r2SCAN predicts that Zn$_{2}$HgSe$_{3}$ (Imm2) has a crystal density of 6.354 g/cc, an average nearest-neighbour interatomic distance of 2.486 Å, a length of lattice vector a of 4.101 Å, a cell parameter along the b axis of 12.35 Å, a lattice constant c of 5.863 Å and an average Se-site bond length (4 nearest neighbors) of 2.528 Å.

r2SCAN gives NaCl-type sodium bromide (under uniaxial strain of +2% in the [110] direction) a crystal density of 3.246 g/cc, an average nearest-neighbour interatomic distance of 2.959 Å, a shortest Na nearest-neighbour distance of 2.959 Å, a longest Na bond length in the first coordination shell of 2.983 Å and a mean transverse strain ε$_{trans}$ of -0.551 %. Experimentally, unstrained NaBr (Fm-3m) has a density of 3.21 g/cm³ (298 K).

r2SCAN predicts that NiB (Pnma) has a crystal density of 7.283 g/cc, an average nearest-neighbour interatomic distance of 1.947 Å, a length of lattice vector a of 5.451 Å, a cell parameter along the b axis of 2.957 Å, a lattice constant c of 3.932 Å and a min. NN distance for Ni of 2.116 Å. Experimentally, NiB (CrB type, Cmcm) has a density of 7.13 g/cm³.

r2SCAN predicts that Mg$_{3}$HgTe$_{2}$Se$_{2}$ (Amm2) has a crystal density of 4.679 g/cc, an average nearest-neighbour interatomic distance of 2.658 Å, a length of lattice vector a of 4.440 Å, a cell parameter along the b axis of 8.844 Å, a lattice constant c of 12.41 Å and a mean Te–neighbor distance (4 nearest neighbors) of 2.781 Å.

PBEsol predicts that NaKS$_{2}$O$_{5}$ (P2$_{1}$/m) has a crystal density of 2.098 g/cc, an average nearest-neighbour interatomic distance of 1.709 Å, a length of lattice vector a of 6.274 Å, a cell parameter along the b axis of 5.960 Å, a β angle of the conventional unit cell of 104.5 ° and a mean K–neighbor distance (7 nearest neighbors) of 2.834 Å.

r2SCAN predicts that TaTi3CN3 (P4mm) has a crystal density of 7.889 g/cc, an average nearest-neighbour interatomic distance of 2.102 Å, a length of lattice vector a of 3.047 Å, a lattice constant c of 8.584 Å and an average Ti-site bond length (6 nearest neighbors) of 2.149 Å.

r2SCAN gives ScRh2PtB (P4/mmm) a crystal density of 10.80 g/cc, an average nearest-neighbour interatomic distance of 2.233 Å, a length of lattice vector a of 4.127 Å, a lattice constant c of 4.123 Å and an average Sc-site bond length (12 nearest neighbors) of 2.917 Å.

r2SCAN predicts that Mo$_{3}$Fe$_{3}$Ge$_{2}$ (R32) has a crystal density of 8.989 g/cc, an average nearest-neighbour interatomic distance of 2.457 Å, a length of lattice vector a of 6.808 Å, a lattice constant c of 8.293 Å, a mean Fe–neighbor distance (14 nearest neighbors) of 2.793 Å and a mean Mo–neighbor distance (14 nearest neighbors) of 2.794 Å.

r2SCAN predicts that CoRhBaSb$_{2}$ (I-4m2) has a crystal density of 7.479 g/cc, an average nearest-neighbour interatomic distance of 2.794 Å, a length of lattice vector a of 4.549 Å, a lattice constant c of 11.65 Å and an average Sb-site bond length (4 nearest neighbors) of 2.585 Å.

r2SCAN gives Cu$_{2}$HfTiGe$_{4}$ (P4mm) a crystal density of 8.624 g/cc, an average nearest-neighbour interatomic distance of 2.573 Å, a length of lattice vector a of 3.724 Å, a lattice constant c of 8.939 Å and an average Hf-site bond length (12 nearest neighbors) of 2.895 Å.

HSE06 predicts that RbK3Ag4Se4 (I4mm) has a crystal density of 4.857 g/cc, an average nearest-neighbour interatomic distance of 2.997 Å, a length of lattice vector a of 6.465 Å, a lattice constant c of 15.54 Å, a mean K–neighbor distance (9 nearest neighbors) of 3.426 Å and a mean Rb–neighbor distance (9 nearest neighbors) of 3.479 Å.

r2SCAN gives Ca$_{3}$SiF$_{2}$ (Cmcm) a crystal density of 2.413 g/cc, an average nearest-neighbour interatomic distance of 2.428 Å, a length of lattice vector a of 8.743 Å, a cell parameter along the b axis of 11.68 Å, a lattice constant c of 5.024 Å and an average Si-site bond length (8 nearest neighbors) of 3.251 Å.